crystal	space group	case	method	remark	calculated band gap [eV]	expt.
PbLa2SnO6	R3	-	r2SCAN+rVV10	-	2.9	-
Hf4AuZnN2	P-6m2	-	HISS+SOC	-	0.0	-
Mg2CdO3	I4/mmm	keeping the Mg2ZnO3 lattice	TASK	-	3.2	-
CaZnOTe	P6_3mc	keeping the SrZnOTe lattice	evGW0@r2SCAN	-	2.9	-
BaNa2Y	P4/mmm	keeping the BaCa2Y lattice	HSE06	-	0.0	-
ordered CsNaSe0.5Te0.5	P4mm	-	HSE06	-	2.8	-
Er3InO	Pm-3m	-	PBEsol	-	0.0	-
Al2S3	C2/m	under biaxial strain of -3% in the (001) plane	DD-RSH-CAM	-	4.0	unstrained Al2S3 (P61): band gap 4.1 eV
ordered In0.5Ga0.5P0.25As0.75	P3m1	4 GPa	rMS-RPBEl	doubtful: the gap is so narrow that the bands may be crossed or inverted	0.1	-
AlInWO6	P312	-	HSE06	-	3.8	-
LiH	Fm-3m	-	HSE06@PBE	-	4.0	-
Cs2CaI4	I4/mmm	under biaxial strain of +0.8% in the (001) plane	MS2	-	4.2	-